DFT results

r2SCAN and r2SCAN+rVV10 run on K2PtAs2 (Cmcm) finished: highest LO frequency of the IR-active modes = 282 1/cm
HSE06+SOC run on CuInZrSe3 (Cmcm), electrons finished: maximum power factor divided by relaxation time at 300 K = 21 ×10¹⁰ W/(m K² s), maximum power factor divided by relaxation time at 600 K = 39 ×10¹⁰ W/(m K² s), maximum power factor divided by relaxation time at 900 K = 54 ×10¹⁰ W/(m K² s)